| formula | space group | case | method | remark | result | measured |
|---|---|---|---|---|---|---|
| VPtS<sub>4</sub> | P2/m | - | rev-vdW-DF2 | - | DOS within ~0.2 eV of E<sub>F</sub> 0.415 states/eV per atom; spin polarisation near the Fermi level 80.24 %; largest atomic spin magnetic moment 1.102 Bohr magnetons | - |
| AgY<sub>2</sub>Ge<sub>2</sub> | P4/mbm | +1% biaxial strain in the (100) plane | DFT-r2SCAN | doubtful: the average over energy may be far from the value at the Fermi level itself, and can even change the other way | DOS within ~0.2 eV of E<sub>F</sub> 0.461 states/eV per atom | - |
| Ni<sub>3</sub>Ag<sub>2</sub>CuSn<sub>2</sub> | Pmm2 | +3% biaxial strain in the (001) plane | DFT-r2SCAN | - | DOS within ~0.2 eV of E<sub>F</sub> 0.459 states/eV per atom; elastic strain energy 2.953 meV atom⁻¹; avg. in-plane stress (+ = tension) 1.032 GPa | - |
| Ti<sub>2</sub>CdPb | Pmmm | -1.5% biaxial strain in the (001) plane | DFT-PBE | - | DOS within ~0.2 eV of E<sub>F</sub> 0.860 states/eV per atom; average Fermi velocity 2.968 10⁵ m/s; elastic strain energy 4.880 meV atom⁻¹; avg. in-plane stress (+ = tension) -2.647 GPa | - |
| Pt2GeSi | P21/m | - | DFT-PBEsol | - | DOS within ~0.2 eV of E<sub>F</sub> 0.247 states/eV per atom | - |
| CdZn<sub>2</sub>PAs | P4mm | - | LAK | - | DOS within ~0.2 eV of E<sub>F</sub> 0.179 states/eV per atom | - |
| L12-ordered Fe<sub>3</sub>Pt | - | - | DFT-r2SCAN | - | DOS within ~0.2 eV of E<sub>F</sub> 0.959 states/eV per atom; average Fermi velocity 3.085 10⁵ m/s; spin polarisation near the Fermi level -78.79 %; largest atomic spin magnetic moment 3.042 Bohr magnetons | ordered moment 2.7 μB (Cu3Au type, for Fe, 4.2 K, atomically ordered) |
| nickel diantimonide (NiSb<sub>2</sub>) | Pnnm | -1.5% biaxial strain in the (010) plane | DFT-PBE | - | DOS within ~0.2 eV of E<sub>F</sub> 0.430 states/eV per atom; elastic strain energy 5.556 meV atom⁻¹; avg. in-plane stress (+ = tension) -2.786 GPa | - |
| CoAg | Cmmm | - | DFT (LDA) | - | DOS within ~0.2 eV of E<sub>F</sub> 1.339 states/eV per atom; average Fermi velocity 2.828 10⁵ m/s; spin polarisation near the Fermi level -77.29 %; largest atomic spin magnetic moment 1.756 Bohr magnetons | - |
| Co<sub>2</sub>PdNi<sub>2</sub> | R-3m | - | DFT-PBE | - | DOS within ~0.2 eV of E<sub>F</sub> 1.228 states/eV per atom; spin polarisation near the Fermi level -73.03 %; largest atomic spin magnetic moment 1.771 Bohr magnetons | - |
| Cu6GaPb | Pmm2 | -2% uniaxial strain along [100] | DFT-r2SCAN | - | DOS within ~0.2 eV of E<sub>F</sub> 0.278 states/eV per atom | - |
| RuIrSi<sub>4</sub> | R-3m | on the lattice of RuCoSi4 | revPBE | - | DOS within ~0.2 eV of E<sub>F</sub> 0.367 states/eV per atom | - |
| SnSSe | P-3m1 | on the lattice of WSSe | DFT (LDA) | - | DOS within ~0.2 eV of E<sub>F</sub> 0.515 states/eV per atom | - |
| rocksalt lutetium monosulfide | Fm-3m | - | WC | - | DOS within ~0.2 eV of E<sub>F</sub> 0.433 states/eV per atom; average Fermi velocity 9.047 10⁵ m/s; Drude plasma energy ħω_p averaged over directions 7.096 eV; product of resistivity and electron mean free path, averaged over directions 9.619 10⁻¹⁶ Ω m² | - |
| FeCoPt<sub>2</sub> | F-43m | - | DFT-PBEsol | - | DOS within ~0.2 eV of E<sub>F</sub> 1.090 states/eV per atom; average Fermi velocity 2.554 10⁵ m/s; spin polarisation near the Fermi level -49.84 %; largest atomic spin magnetic moment 3.019 Bohr magnetons | - |
| Pb<sub>5</sub>C<sub>3</sub>Ge<sub>2</sub> | Imm2 | - | DFT (LDA) | - | DOS within ~0.2 eV of E<sub>F</sub> 0.086 states/eV per atom | - |
| W<sub>3</sub>Re | P2/m | -1% biaxial strain in the (001) plane | WC | - | DOS within ~0.2 eV of E<sub>F</sub> 0.708 states/eV per atom; average Fermi velocity 6.245 10⁵ m/s | - |
| lanthanum orthoferrite (LaFeO<sub>3</sub>) | Pm-3m | - | DFT-PBE | - | DOS within ~0.2 eV of E<sub>F</sub> 0.447 states/eV per atom; spin polarisation near the Fermi level -57.71 %; largest atomic spin magnetic moment 2.561 Bohr magnetons | LaFeO3 (Pnma): ordered moment 4.6 μB (for Fe) |
| PtIr3Ge4 | Pm | - | PW91 | - | DOS within ~0.2 eV of E<sub>F</sub> 0.333 states/eV per atom | - |
| Ag<sub>2</sub>Al<sub>3</sub> | P-3m1 | - | DFT-PBE | - | DOS within ~0.2 eV of E<sub>F</sub> 0.358 states/eV per atom | - |
| BaTi<sub>2</sub>HfO<sub>6</sub> | R32 | at 6 GPa | BLYP | - | DOS within ~0.2 eV of E<sub>F</sub> 0.409 states/eV per atom; spin polarisation near the Fermi level 38.35 %; largest atomic spin magnetic moment 0.566 Bohr magnetons | - |
| TiNbCN | R3m | - | DFT-PBE | - | DOS within ~0.2 eV of E<sub>F</sub> 0.356 states/eV per atom | - |
| PtCuSn<sub>2</sub> | Pnnm | +3% biaxial strain in the (001) plane | DFT-PBE | - | DOS within ~0.2 eV of E<sub>F</sub> 0.389 states/eV per atom; elastic strain energy 12.43 meV atom⁻¹ | - |
| Au<sub>5</sub>Sb | R32 | -0.8% biaxial strain in the (0001) plane | PBE+D3(BJ) | - | DOS within ~0.2 eV of E<sub>F</sub> 0.316 states/eV per atom | - |